DFT results

Formula; Symmetry; System; Functional; Remark; Result
β-digallium triselenide; #9; point defect Bi_Se (site 2 of 3), 1/30 substitution; r²SCAN; -; "lattice constant a 6.796 Å; lattice constant b 11.76 Å; lattice constant c 6.726 Å; mean distance from the doped site to its 3 nearest neighbours 2.705 Å; change in volume per atom 1.116 %"
Ni2Mo3O8; P63mc; Ga substituting for Ni (4-fold site), 1 in 4; r²SCAN; -; "lattice constant a 5.743 Å; lattice constant c 9.829 Å; mean distance from the doped site to its 4 nearest neighbours 1.860 Å; change in volume per atom -0.242 %"
NiWO4; P2/c; P substituting for O (next to 1 Ni and 2 W), 1 in 16; r²SCAN; not the ground state; "lattice constant a 4.590 Å; lattice constant b 5.792 Å; lattice constant c 5.067 Å; mean distance from the doped site to its 3 nearest neighbours 2.103 Å; change in volume per atom 5.558 %"
tetragonal Al6Cu3Ni2Pt; #99; -; r²SCAN; -; "lattice constant a 2.924 Å; lattice constant c 17.90 Å"
tetragonal Sn2Ru; #140; point defect Ti_Sn, 1/16 substitution; r²SCAN; -; "lattice constant a 6.352 Å; lattice constant c 5.768 Å; mean distance from the doped site to its 15 nearest neighbours 3.195 Å; change in volume per atom -0.942 %"
orthorhombic Cr2MnB4; #71; -; GGA-PBEsol; -; "lattice constant a 2.890 Å; lattice constant b 2.920 Å; lattice constant c 12.89 Å; density 6.175 g/cm³; mean distance to the nearest neighbour 1.907 Å; mean distance from Cr to its 7 nearest neighbours 2.146 Å"
YRh2GaSi; P4/nmm; Hf substituting for Y, 1 in 8; r²SCAN; -; "lattice constant a 4.003 Å; lattice constant c 10.47 Å; mean distance from the doped site to its 16 nearest neighbours 3.127 Å; change in volume per atom -0.929 %"
tetragonal Bi2AuCa; #129; -; r²SCAN; -; "lattice constant a 4.697 Å; lattice constant c 9.746 Å; density 10.12 g/cm³; mean distance to the nearest neighbour 3.119 Å; shortest distance between two atoms 2.956 Å"
trigonal ZrAgCsF6; #149; -; r²SCAN; -; lattice constant a 6.153 Å
Cs2MgCdSb2; P-4m2; -; r²SCAN; -; "lattice constant a 4.936 Å; lattice constant c 9.069 Å; density 4.855 g/cm³; mean distance to the nearest neighbour 3.249 Å; mean distance from Sb to its 4 nearest neighbours 2.965 Å"
ZrPtSe4; C2/m; -; HSE06+D3; -; "lattice constant a 14.22 Å; lattice constant b 3.727 Å; lattice constant c 12.43 Å; density 6.847 g/cm³; mean distance to the nearest neighbour 2.564 Å; β of the conventional cell 117.5 °"
TlSe-type In0.5Ga0.5Te; -; point defect Ti_Ga, 1/8 substitution; r²SCAN; -; "lattice constant a 8.645 Å; lattice constant c 6.685 Å; mean distance from the doped site to its 4 nearest neighbours 2.636 Å; change in volume per atom 0.852 %"
monoclinic ordered In0.5Al0.5P0.5Sb0.5; #9; -; HSE; -; "lattice constant a 8.519 Å; lattice constant b 8.517 Å; lattice constant c 7.269 Å; density 4.528 g/cm³; mean distance to the nearest neighbour 2.503 Å; β of the conventional cell 125.0 °"
NiB; Cmcm; Br substituting for B, 1 in 12; r²SCAN; -; "lattice constant a 3.045 Å; lattice constant b 7.469 Å; lattice constant c 3.055 Å; mean distance from the doped site to its 2 nearest neighbours 2.292 Å; change in volume per atom 9.992 %"
cubic InZnLaMg; #216; point defect Ga_Zn, 1/8 substitution; r²SCAN; -; "lattice constant a 7.329 Å; mean distance from the doped site to its 8 nearest neighbours 3.172 Å"
rhombohedral Rh4SiP; #166; point defect S_P, 1/4 substitution; r²SCAN; -; "lattice constant a 3.923 Å; lattice constant c 19.12 Å; mean distance from the doped site to its 8 nearest neighbours 2.375 Å; change in volume per atom 0.033 %"